{"compound": "Tm2Ir2H3", "space_group": "Im-3m", "method": "r2SCAN meta-GGA", "remark": "4f moments left out", "magnetic moment per atom [Bohr magnetons per atom]": 0.00}
{"compound": "Ni5Ge3", "space_group": "C2/c", "method": "r2SCAN meta-GGA", "magnetic moment per atom [Bohr magnetons per atom]": 0.00}